compound & space group & theory & incompressibility [GPa] \\
\hline
Ga$_{3}$AlPBi$_{3}$ & Pmm2 & DFT-HSE06 & 51 \\
Sn3PbS3Se & Cm & DFT-PBEsol & 55 \\
MgZnHg$_{2}$O$_{4}$ & P$\bar{1}$ & AM05 & 97 \\
Zr$_{2}$Sn & I4/mmm & DFT-r2SCAN & 110 \\